Computed values

## DyNi4P3 (space group P4/mmm, tetragonal)
r2SCAN meta-GGA results
E_f: -0.87 eV atom⁻¹

## BaZnO2 (space group P3121)
HSE06 with spin-orbit coupling where it matters, at 300 K results
n-type DOS effective mass md* at the HSE06 level: 0.39 m0

## Ag4Hg3Sn2Se9 (space group P1, triclinic)
HSE06 hybrid DFT results
computed lowest direct bandgap: 1.00 eV

## Ca3Ga2P4 (space group C2/c, monoclinic)
r2SCAN+rVV10 results
bulk elastic modulus: 62 GPa

## CaRh6GeSb3 (space group P-6m2)
r2SCAN meta-GGA results
atomic volume: 17.4 Å^3/atom

## 3C-SiC (space group F-43m)
r2SCAN+rVV10 results
computed bandgap: 1.68 eV
experiment: band gap = 2.36 eV (3C, 300 K)

## BiAl72O72N23 (space group P3m1, trigonal)
HSE06 hybrid DFT results
computed bandgap: 2.80 eV

## Sn3As2Te2S4 (space group R-3m)
r2SCAN+rVV10 results
E_f: -0.25 eV atom⁻¹

## Ca12Be17O29 (space group F-43m)
r2SCAN meta-GGA results
E_f: -3.06 eV atom⁻¹

## brannerite-type ZnV2O6 (space group C2/m)
the study of doping limits (r2SCAN, against HSE06's band edges) results
n-type Fermi-level limit below EC: 0.70 eV
p-type doping limit above the VBM: 1.76 eV

## NaInTe2 (space group Ibam)
HSE06 hybrid DFT results
computed bandgap: 1.57 eV

## Cs2HgIBr3 (space group P21/m), (101) surface
r2SCAN meta-GGA results
E_surf: 0.09 J/m2